First-principles data

tetragonal MgCd₂Zn₂Se₅ in I4̄m2 | PBEsol | E_form: -0.7 eV/atom